Calculated properties

PBEsol gives a (110)-oriented Co$_{2}$Pt$_{3}$ surface in No. 139 (3.8 Å thick film) a theoretical electronic band gap of 0.00 eV. PET-MAD-S 1.6 (machine-learned potential) gives CuRhTi$_{6}$ in No. 139 a K$_{0}$ of 119 GPa.